Computed values

amorphous Al2O3 on an amorphous InGaZn4O7 substrate, Al atom (bonded to 5 O at 1.80 to 1.92 Å; 2.3 Å from the defect's centre; 2.1 Å into the amorphous Al2O3 from the interface) at an O vacancy with added F (charge +1; 2.1 Å into the amorphous Al2O3 from the interface) in a stack by HSE06 hybrid DFT (remark: one small model of the interface) => intrinsic-atomic-orbital (IAO) charge of Al (ground state) 1.23 e
amorphous Al2O3 on amorphous InGaZnO4, Al atom (bonded to 4 O at 1.75 to 1.99 Å; 3.8 Å from the defect's centre; 2.9 Å into the amorphous Al2O3 from the interface) at an O vacancy with added F (charge +1; 0.9 Å into the amorphous Al2O3 from the interface) in a stack by HSE06 hybrid DFT (remark: one small model of the interface; includes a wider rearrangement of the stack; atoms move off their sites) => intrinsic-atomic-orbital (IAO) charge of Al (ground state) 1.38 e